optB88-vdW//rev-vdW-DF2 gives NH2 on CH2CHCH2-precovered Ru(0001) (2.9 CH2CHCH2/nm²) (slab area 1.02 × 10⁻¹⁴ cm² per cell) (remark: the same calculation in rev-vdW-DF2 missed its lab check on clean surfaces) a reaction energy of formation from gaseous NH3 and gaseous H2 of -0.58 eV and a weakening of adsorption relative to the clean surface (positive if weaker) of 0.15 eV.

RPBE//rev-vdW-DF2 gives SiH3SiH2SiH2 adsorbed on Si-terminated PtSi(011) (axes b < a < c) carrying 15.8 preadsorbed Si per nm² (slab area 1.58 × 10⁻¹⁴ cm² per cell) (remark: the same calculation in rev-vdW-DF2 missed its lab check on clean surfaces; the surface itself rearranges; the layer rearranges into a lower form than its reference; the search may have missed a lower arrangement of the layer) a reaction energy of formation from gaseous SiH4 and gaseous H2 of -0.20 eV and a weakening of adsorption relative to the clean surface (positive if weaker) of 0.06 eV.

r²SCAN+rVV10 predicts that Hf on Mo's site near the interface of amorphous HfO2 on monolayer MoS2 (3.0 Å into the monolayer MoS2 from interface 2, at a site bonded to 6 S, Fermi level at the VBM of monolayer MoS2, against hcp Hf and bcc Mo) (remark: one site in one model; not checked against measurements) has a formation energy, charge state +1 of -0.38 eV, a formation energy, charge state -1 of 0.12 eV and a formation energy, charge state -2 of 1.05 eV.

optB88-vdW//rev-vdW-DF2 gives SiH3SiHSiH3 on Si-terminated NbSi2(10-12) with 5.2 I atoms per nm² preadsorbed (slab area 1.53 × 10⁻¹⁴ cm² per cell) (remark: the same calculation in rev-vdW-DF2 missed its lab check on clean surfaces; the surface itself rearranges; the layer rearranges into a higher form than its reference, and a lower one may exist) a reaction energy of formation from gaseous SiH4 and gaseous H2 of -0.64 eV.